Calculated properties

Task: estimate the rigid-ion Morse (force field) result for NiSnO3 (R-3) (-2.25% uniaxial strain along [11-20], other dimensions held).
Answer: strain energy per atom 5.499 meV/atom and axial stress under uniaxial loading (tensile positive) -7.052 GPa

Q: What does PET-OMAD-S (machine-learned potential) give for CuGeSbTe (#160) ([0001]–[11-20] shear strain: +3.6%)?
A: The strain energy per atom is 2.079 meV/atom and the τ_shear is 0.679 GPa.